Computed values

[r²SCAN+rVV10] a free-standing (011) film of 8 cation layers cut from polar orthorhombic (Pca21) Hf0.5Zr0.5O2, polar axis c, Hf and Zr in alternate planes, with 2 × (F⁻ added on the positive face and O replaced by F on the negative face) per 37 Å² cell (remark: not checked against measurements; it may have no barrier to the lower form; only metastable): change from the bulk in the spacing between cation layers 7 and 8 (counted from the polarization's positive face) = -3.4 %
[HSE06 (relaxed in HSE06)] F occupying the oxygen site in a-InGaZnO4 cooled from the melt at 270 K/ps, O site, pre-defect bonds 1.87/1.98 Å to Zn and 2.08/2.22 Å to In, E_F = E_C, vs. ½F2 and ½O2 (remark: a learned potential made the glass; not checked against measurements; one site in one model): formation energy (charge +1) = -1.15 eV